Computed values

At the DFT-r2SCAN level, CaYNi4Si4 in P4mm shows a K_0 of 133 GPa.

According to DFT-r2SCAN, Co10Te3 in P6_3/mmc, #194 has a computed E_g of 0.00 eV.

At the DFT-HSE06 level, K2O3Pb2 in I2_13, #199 shows a computed E_g of 2.33 eV.

According to DFT-r2SCAN, C15 Zn2Zr has a computed E_g of 0.00 eV. In experiments on it, the band gap is 0 eV (cubic Laves, MgCu2 type, a metal, no gap).

According to DFT-r2SCAN, P as a dilute alloying solute in GeSi7Ti4 in I2_12_12_1, #24 has a solution enthalpy ΔH_sol of phosphorus of -0.81 eV, an enthalpy of dissolution per P atom at saturation of 0.28 eV, a lattice volume change per dissolved phosphorus atom of -4.3 Å^3 and an excess of the dissolution enthalpy at saturation over its element-referenced value of 1.09 eV.

At the r²SCAN+rVV10 level, As2SSc3 in Immm, #71 (remark: 100% if the elements aren't told apart) shows a percentage area of the main crystallographic form in the equilibrium habit of 67 %.

According to DFT-r2SCAN, Al3Ca10O50Si10Ta3Ti4 in P-1, #2 has an energy of the self-trapped hole level above the valence band maximum of 2.84 eV and an E_ST(h⁺) of 1.18 eV.

At the DFT-r2SCAN level, Ba2Cu4Os2P5 in I4/mmm, #139 shows a net spin moment of 0.00 μB per atom.

According to r²SCAN+rVV10, Rb2Co3Ga13 in Pmma has a density ρ of 6.25 g/cc, an energy relative to the most stable decomposition products of 49 meV per atom, a cohesive energy E_c of 3.28 eV atom⁻¹ and a D(E_F) of 0.28 per eV per atom.

At the a hydrogen-like model (on r²SCAN+rVV10's band mass) level, a Cl_S center in Ag2HfS3 in P31m, #157 (remark: a hydrogen-like estimate) shows a dopant donor level below the CBM of 0.03 eV and a depth ΔE of the deepest defect level from the closer of E_c and E_v of 0.03 eV.

According to DFT-HSE06, Bi2Se2S in Pnma has a computed E_g of 1.33 eV.

According to r²SCAN+D4, anti-CdCl2-type diyttrium carbide has a net spin moment of 0.10 μB per atom.